r²SCAN predicts that Pd7Ag4Au [P-1] has a density of states at the Fermi level with spin-orbit coupling of 0.66 per eV per atom.